DFT results

At the r2SCAN level, Al substituting for Sn in La9ScSn2 (P4/mmm) (1 in 4) shows a density of states within about 0.4 eV of the Fermi level of 1.263 states/eV per atom.
According to GFN1-xTB (tight binding), the neutral vacancy (VRh) in hcp Rh (P63/mmc) (36-atom cell, from the pure elements) (remark: doubtful: it includes the strain energy of another functional's geometry) has a defect formation energy of 0.07 eV. Experiment gives Rh (Fm-3m) a vacancy formation energy of 1.71 eV.
At the MS1 level, GeGaSbSe (P3m1) (remark: doubtful: it includes the strain energy of another functional's geometry) shows an energy of formation of -0.20 eV/atom.
According to optB88-vdW, LaAu2Ag2 (I4/mmm) has an energy of formation of -0.43 eV/atom.
According to r2SCAN, CaCoO2 (Cmmm) has a volume of 12.2 Å³/atom.
At the r2SCAN level, a neutral vacancy on the S sublattice (v_S) (next to 2 Sn and 1 V) in VSnS4 (P2/c) (24-atom cell, from the pure elements) (remark: doubtful: it includes the strain energy of another functional's geometry) shows a defect formation energy of 0.40 eV.
At the r2SCAN level, RuNi4Ga5(110) surface (P4/mmm) (4.2 Å film) shows a density of states within about 0.2 eV of the Fermi level of 0.683 states/eV per atom.
At the r2SCAN+SOC level, TaRh2 (Pnma) shows a density of states within about 0.4 eV of the Fermi level of 0.536 states/eV per atom.
According to MACE-MPA-0 (machine-learned potential), Pt2Pd2Ni5(100) surface (C2/m) (20.8 Å film) has a surface energy of 2.01 J/m2.
According to r2SCAN, a neutral vacancy on the Pd sublattice (VPd) in a sheet of PdCl2 (36-atom cell, Pd-rich) has a defect formation energy of 2.33 eV.
According to optB88-vdW, ordered Hf0.5Zr0.5AsS(100) surface (Imm2) (7.1 Å film) has a density of states within about 0.2 eV of the Fermi level of 0.299 states/eV per atom.
At the HISS level, Pd substituting for Al (next to 5 Al and 6 Cu) in η2-AlCu (C2/m) (1 in 15) shows a density of states within about 0.4 eV of the Fermi level of 0.179 states/eV per atom.
At the r2SCAN level, Hg6TeSSe4 (Cm) shows a shear modulus (Hill average) of 13.26 GPa, a Young's modulus (Hill average) of 36.46 GPa, an energy of mixing from Hg3SSe2 and Hg3TeSe2 in the Cmc21 structure of 4.912 meV/atom, a Poisson's ratio (Hill average) of 0.375, a longitudinal speed of sound in a polycrystal of 2.929 km/s and a transverse speed of sound in a polycrystal of 1.309 km/s.
According to MS-PBEl, RbBaHgBi(110) surface (F-43m) (11.9 Å film) has an electron affinity of 1.81 eV.
According to PBEsol, the neutral O interstitial (O_i) in PdPtGe (P4/nmm) (24-atom cell) has a density of states within about 0.4 eV of the Fermi level of 0.224 states/eV per atom.
At the MS1 level, a neutral vacancy on the Nb sublattice (VNb) (next to 4 C and 2 N) in ZrNbCN (Pmm2) (32-atom cell) shows a density of states within about 0.4 eV of the Fermi level of 0.290 states/eV per atom.